zinc-blende indium(III) phosphide, at a pressure of 8 GPa
functional: SCAN
CBM effective mass: 0.10 mₑ
experiment: InP (F-43m) at ambient pressure: electron mass = 0.08 m_e (300 K)

InGaAlN3 (#156)
functional: LDA
CBM effective mass: 0.14 mₑ

ScAlN2 (#166), (0001)-plane biaxial strain: -0.8%
functional: LDA
CBM effective mass: 0.35 mₑ

ScInN2 (#123), at a pressure of 6 GPa
functional: LDA
remark: doubtful
CBM effective mass: 0.30 mₑ